DFT results

Task: estimate the GGA-PBEsol result for Fe2CoPt5Ni4 in P1, No. 1.
Answer: E_form -0.1 eV atom⁻¹

Q: What does MACE-MPA-0 (machine-learned potential) give for a neutral vacant gallium site (Va_Ga) (site 3 of 3) in In4Ga3As7 in P1, No. 1 (supercell size: 28 atoms, reference: pure elements)?
A: The E_form is 2.0 eV.

Q: What does PET-OMat-S (machine-learned potential) give for Ruddlesden-Popper Ba2SnO4(100) surface (t_film = 6.2 Å)?
A: The surface formation energy is 0.9 J/m².

Q: What does LDA give for TaW5 in C2/m, No. 12?
A: The DOS within ~0.2 eV of E_F is 0.388 states/eV per atom.

Task: estimate the r²SCAN result for ordered Ba0.5Sr0.5S6 in C2, No. 5.
Answer: orientationally averaged effective hole mass (harmonic average) 1.007 mₑ and E_mix (ref. BaS6 and SrS6, both C2/c) 1.228 meV per atom

Task: estimate the GGA-PBEsol result for Ca4BiTe2Br in Cccm, No. 66 (remark: doubtful: the gap is so narrow that the bands may be inverted).
Answer: orientationally averaged effective hole mass (harmonic average) 0.225 mₑ

Q: What does r2SCAN+rVV10 give for a cobalt dopant on a copper site (Co_Cu) (site 6 of 6) in Cu11Sb3 in Pm, No. 6 (substitution level 1/22) (remark: doubtful: it includes the strain energy of another functional's geometry)?
A: The substitutional energy is 0.5 eV.

Task: estimate the GGA-PBEsol result for CuAuO2 in P6_3/mmc, No. 194 (remark: doubtful).
Answer: atomic volume 12 Å3/atom